Calculated properties

Formula  Space group  Case  Theory  Remark  Result
NbS2  R-3m, rhombohedral  -  optB88-vdW  -  volume per atom 20.2 Å³ per atom
stannite Cu2HgGeS4  -  -  MACE-MPA-0+D3(BJ) (machine-learned potential)  without LO-TO splitting  highest phonon wavenumber at q = 0 (without LO–TO splitting) 351 cm^-1
CaMg2Se3  Immm, orthorhombic  in the CaMg2S3 lattice  MS-B86bl  -  computed minimum vertical band gap 3.230 eV
PdNi2Ge4  R-3m  +3% biaxial strain in the (0001) plane  r2SCAN+rVV10  -  volume per atom 15.7 Å³ per atom
Mn2Co3Al  Cmmm  -  HSE  doubtful  volume per atom 13.4 Å³ per atom
NbVO5  Ama2, orthorhombic  +3.6% equibiaxial strain in (001)  r²SCAN  -  ΔE vs. the undeformed cell 8.963 meV per atom; mean in-plane normal stress in the tension-positive convention 2.057 GPa
SrLaPt2Ga2  P-3m1, trigonal  -  MACE-MPA-0 (machine-learned potential)  -  c44 25.25 GPa; Poisson's ratio (Hill) 0.358; polycrystalline longitudinal sound velocity 3.163 km/s; transverse acoustic velocity vT in polycrystalline form 1.488 km/s; ΘD (elastic) 173.1 K
V2Mo3  Fmmm, orthorhombic  -  GGA-PBEsol  -  volume per atom 14.3 Å³ per atom
TaMoS3Te  P3m1, trigonal  -  r2SCAN+D3(BJ)  -  volume per atom 20.3 Å³ per atom
Be4S3O  P-43m, cubic  -  r2SCAN-L  -  volume per atom 12.2 Å³ per atom
Mg2BeS3  Cc  +1.5% shear strain between [010] and [001]  PBEsol0  -  computed minimum vertical band gap 5.182 eV
V2Co3  I4/mmm, tetragonal  -  MACE-MPA-0 (machine-learned potential)  -  volume per atom 11.4 Å³ per atom